Simulation summary

As3CuGa4Te2 [I-4m2] / HSE06 with spin-orbit coupling / theoretical band gap 0.8 eV
Hf3Sr2Zn7 [R-3m] / r2SCAN+rVV10 / formation energy -0.3 eV/atom
BeO5Sr2Ti [Imma] / r2SCAN meta-GGA / magnetic moment 0.0 μB/atom
Gd3Ir [Pnma] / r2SCAN+rVV10 / density 10.05 g/cm³ / energy above competing phases 6 meV/atom / cohesive energy 5.63 eV/atom / states at Fermi level 0.79 per eV per atom
MgO6Y2Zr [P2_1/c], (11-2) surface, against: GaAs / band alignment (HSE06, as a correction to r2SCAN) (remark: about 0.5 eV less on a face of like energy) / barrier for holes from GaAs by HSE06 2.49 eV
As17PtSi18V18 [P4mm] / r2SCAN meta-GGA / formation energy -0.4 eV/atom
AlZr3GeSiTe3 [Pmn21] / r2SCAN+rVV10 / bulk modulus 93 GPa
Na5Ca4V4O17 [I-4] / r2SCAN+U / bulk modulus 68 GPa